Computed values

1. Nb adatom on a free-standing 1T-SnS₂ monolayer with a nearest-neighbour S divacancy across the layer, one vacancy in the top and one in the bottom face, relaxed adsorbed position, 46 atoms per periodic cell of the sheet: HSE06+rVV10 on r2SCAN+rVV10 geometries E_HOMO − E_vac (atom side) -6.10 eV, lowest unoccupied eigenvalue aligned to the electrostatic vacuum potential on the atom's side -4.78 eV